Simulation summary

formula; system; functional; remark; mixing enthalpy ΔH_mix with respect to WSe2 and WS2 in the same 2D structure [meV per atom]
W3Se5S; sheet; GFN1-xTB (tight binding); doubtful: the cell and its end members may not have kept one structure; -1.892